Simulation summary

hybrid DFT (HSE06) run on Y2Sc4InN7 (No. 44), point defect v_{N}^0 (site 4 of 7), vs. pure elements, 28 atoms/cell (remark: doubtful: it includes the strain energy of another functional's geometry) finished: formation energy = 3.89 eV